First-principles data

compound & case & method & remark & thermochemical threshold energy at 0 K [eV] \\
\hline
the gas-phase dissociative ionization e⁻ + GeMe3F → GeMe3 + F⁺ + 2 e⁻ & - & PBE0-D3(BJ)//ωB97X-D3(BJ) & not checked against measurements & 23.03 \\
the gas-phase dissociative ionization e⁻ + Cu(nacnac)(CO) → Cu(nacnac) + CO⁺ + 2 e⁻ & nacnac: N,N'-dimethyl-2,4-pentanediiminato & PBE0-D3(BJ)//ωB97X-D3(BJ) & not checked against measurements & 15.43 \\
the gas-phase dissociative ionization e⁻ + SiH3(OAc) → SiH2(OAc)⁺ + H + 2 e⁻ & - & CCSD(T)//ωB97X-D3(BJ) & not checked against measurements & 9.99 \\
the gas-phase dissociative electron attachment e⁻ + Sn(O)H → SnH⁻ + O & - & CCSD(T)//ωB97X-D3(BJ) & not checked against measurements & 2.38 \\